Formula & Symmetry & Case & Method & Remark & Result \\
\hline
Ag$_4$TiTe$_4$ & I-42m & -4.5% (110) biaxial strain, out-of-plane dimension fixed & BLYP & - & calculated lowest direct bandgap 1.073 eV \\
Heusler TiRu$_2$Ga & - & - & DFT-r2SCAN & - & lowest optical phonon frequency at Γ (imaginary shown as negative) 186.0 cm^-1 \\
MoTeS4 & P2/m & +1% biaxial strain in the (100) plane & rVV10 & doubtful: it relaxed to a cell whose proportions differ from the given one's by over 8% & density of states N(E) averaged over approximately E$_F$ ± 0.2 eV 0.523 states/eV per atom; spin polarization near the Fermi level -14.34 %; largest on-site spin moment 0.507 Bohr magnetons; energy relative to the unstrained structure 1.913 meV/atom; average in-plane normal stress (+ tensile, − compressive) 1.329 GPa \\
Al3AsSb2 & Imm2 & - & WC & - & calculated lowest direct bandgap 1.050 eV \\
Y2BiSbS6 & Pm & - & DFT-PBEsol & - & electron band mass 0.60 mₑ \\
Cu$_2$AuSbSe$_4$ & I-42m & - & vdW-DF2 & - & mean atomic volume 27.6 Å^3/atom \\
CaSr$_2$As$_2$ & P-3m1 & - & DFT-PBEsol & - & second-order elastic constant C$_{13}$ 27.17 GPa; second-order elastic constant C$_{33}$ 52.11 GPa; second-order elastic constant C$_{44}$ 28.34 GPa; ν$_{VRH}$ 0.315; longitudinal sound speed in the polycrystalline material 3.910 km/s; transverse wave speed c$_T$ in a polycrystalline solid 2.034 km/s \\
CsKF$_2$ & R-3m & - & DFT-HSE06 & - & mean atomic volume 23.4 Å^3/atom \\